Calculated properties

Al3Ga3N3P2As (space group Pm), 1 + 1 superlattice / SevenNet-0 (machine-learned potential) / incompressibility: 83 GPa
LaAuCuGa<sub>2</sub> (space group P4/nmm) / PET-OMat-S (machine-learned potential) / heat of formation: -0.57 eV/atom
Hf<sub>2</sub>NiCu<sub>3</sub>AlGa (space group P3m1), periodic 3/3 multilayer / PET-OMat-S (machine-learned potential) / volume per atom: 15.0 Å³ per atom
PNBr<sub>2</sub> (space group Cmc2<sub>1</sub>) / evGW@r²SCAN / theoretical bandgap: 7.05 eV
KNaYb<sub>2</sub>Se<sub>4</sub> (space group P-3m1), periodic 2/2 multilayer / DFT-r2SCAN / effective mass of electrons: 0.52 mₑ
CaTlSCl, nanosheet, parallel bilayer, Tl-on-Ca stacking / DFT-HSE06 (remark: doubtful) / E<sub>vac</sub> − E<sub>VBM</sub>: 7.52 eV
Hf<sub>3</sub>Zr<sub>3</sub>Ge<sub>2</sub>N (space group P31m), periodic 1/1 multilayer / DFT-HSE06 / theoretical bandgap: 0.00 eV
HfMn<sub>2</sub>P<sub>2</sub> (space group I4/mmm) / RPA@r²SCAN / heat of formation: -0.73 eV/atom